Calculated properties

Crystal	Symmetry	System	Functional	Remark	Result
AlN	-	C substituting for N adjacent to Mg substituting for Al, charge -1, spin 1/2, about C3v symmetry, nucleus: N with 4 Al at 1.88 to 1.92 Å, 2.94 Å from the atom with the most spin, mean of 3 alike	DD-PBE0 on HSE06 geometries	-	isotropic part of the nitrogen-14 hyperfine tensor 6.76 MHz; axial part b of the ¹⁴N hyperfine interaction (A∥ = a_iso + 2b) 2.15 MHz; e²Qq/h (¹⁴N) 0.12 MHz; ∫(ρ↑ − ρ↓) dV over the atom's Voronoi cell 0.039 electrons
amorphous In-Zn oxide (In:Zn = 1:2)	-	O atom (bonded to 3 In and 1 Zn; to 2 In and 2 Zn without the defect; 2.63 Å from the defect) at interstitial H (charge -1; as H on metal; nearest metals Zn at 1.9 Å, In at 1.9 Å, Zn at 1.9 Å, Zn at 3.2 Å and Zn at 3.2 Å)	r²SCAN	such values missed their lab check; a learned potential made the glass; usually not the lowest form at this charge; includes a lasting rearrangement of the glass	¹⁷O quadrupolar coupling constant C_Q 2.07 MHz; asymmetry ηQ of the quadrupole coupling tensor 0.69
the reaction CH3NH2* → CH2NH2* + H* on Al/Cu-terminated η2-CuAl(001) (axes b < c < a)	-	-	r2SCAN+rVV10//rev-vdW-DF2	the same calculation in rev-vdW-DF2 missed its lab check	activation barrier relative to the adsorbed reactant 1.59 eV; energy of the activated complex relative to the reactant in the gas phase 0.12 eV
(2×1)-reconstructed Si(001) slab with the remaining surface sites capped by Cl atoms	-	reaction Si3H8(g) → Si3H7* + H* (dissociative adsorption) at the two atoms of one dimer (bare Si and bare Si), 2.36 nm² cell	transition-state theory on r2SCAN+rVV10	this method missed its lab check on barriers	log10 of the rate constant (s⁻¹) for reaction from the adsorbed state at 800 °C 11.1; log10 of the rate constant (s⁻¹) for reaction from the adsorbed state at 1000 °C 11.3
TaSi2	P6222	dissolved Os, rich limits set by the pure elements or spontaneous vacancies, ignoring other compounds	RPBE on r2SCAN geometries	the same calculation in r2SCAN missed its lab check; this route is in doubt	activation energy for Ta-vacancy-mediated diffusion at equilibrium under Ta-rich conditions, referenced to the most stable site 8.34 eV; Si-rich equilibrium activation enthalpy of diffusion via V_Ta, with its most stable site as the zero of energy 6.89 eV
ZnInGaO4	#160	Co substituting for In, ordered model, charge +1, 1 unpaired electron, no free-carrier scattering, averaged over directions	HSE06 (partly with r2SCAN force constants) + T-matrix and Boltzmann transport	the same calculation in r2SCAN missed its lab check on dopants that give free carriers; the defect's scattering is probably a little low; leaves out scattering by the defect's spin or reorientation; the change in the bonds probably reaches beyond the atoms calculated; the real, disordered material conducts heat much less well	defect density required to reduce the lattice thermal conductivity by 10% at 300 K 8.4e+19 per cm³
6-layer WS2 slab with layer registry AbA BcB CaC AbA CaC AbA, anions in capitals	-	sites lettered from the bottom, anions in capitals	DFT-LDA	not checked against measurements	van der Waals gap between the facing atomic planes of layers 1 and 2 from the bottom 2.934 Å; van der Waals gap between the facing atomic planes of layers 2 and 3 from the bottom 2.940 Å; van der Waals gap between the facing atomic planes of layers 3 and 4 from the bottom 2.942 Å; van der Waals gap between the facing atomic planes of layers 4 and 5 from the bottom 2.943 Å; van der Waals gap between the facing atomic planes of layers 5 and 6 from the bottom 2.936 Å
bare Cu(111) facet	-	reaction OH* → O* + H* (ligand's decomposition on a metal; following H2O → OH* + H), 0.88 nm² cell	transition-state theory on RPBE//r2SCAN+rVV10	not checked against measurements	log k (base 10, s⁻¹), 100 °C -6.8; log k (base 10, s⁻¹), 200 °C -2.6; log k (base 10, s⁻¹), 300 °C 0.1; log k (base 10, s⁻¹), 400 °C 2.0
HfO2(-111) (monoclinic, chlorinated surface, 9.2 Cl/nm²)	-	ligand transfer Cl* + Hdmae → dmae* + HCl (dmae = 2-dimethylaminoethoxide), which hands dmae to a top Hf atom (originally bonded to 4 O and 3 Cl), 1.31 nm² cell	rev-vdW-DF2//r2SCAN+rVV10	not checked against measurements; includes the strain of a crowded layer	reactant adsorption energy before reaction (negative means binding) -0.64 eV
reaction [TiO(C3H4O4)(H2O)4]²⁺ ⇌ [TiO(C3H3O4)(H2O)3]⁺ + H2O + H⁺ in aqueous solution	-	ligand, in any protonation state: malonate	ωB97M-V/SMD//B3LYP-D4 with 12 explicit outer waters	this method missed its lab check; the method's mean absolute error on like measurements is 1.6 log units	pK_a at 25 °C -3.6; standard free energy of reaction (ΔG°_r, 25 °C) -20.4 kJ/mol
monoclinic-phase HfO2(001) capacitor with Ti3AlC(001) electrodes	-	Al atom (bonded to 8 Ti at 2.63 to 2.84 Å and 1 Nb at 2.65 Å; bonded to the added Nb; 0.3 Å into the electrode from the electrode's outer plane) at Nb on Hf's site (2.2 Å into the monoclinic HfO2(001) from the electrode's outer plane) in a stack	LAK ΔSCF on r2SCAN geometries	atoms' shifts narrowly missed their lab check; one small model of the interface; the stack's own moments are left out; the frozen core made Al's shifts 12% off in test molecules	Al 2p core-level shift (CLS) referenced to the same atom in the defect-free cell -0.26 eV
clean GaAs(110)	-	reaction Sb(CH3)3(g) → Sb(CH3)2* + CH3* (dissociative adsorption; Sb(CH3)2 goes to the As atom and CH3 to the Ga atom) at two bonded surface atoms (bare Ga and bare As), 1.35 nm² cell	r2SCAN+rVV10	-	bond distance of the new Sb-As bond in the product state 2.65 Å; bond distance of the new C-Ga bond in the product state 1.97 Å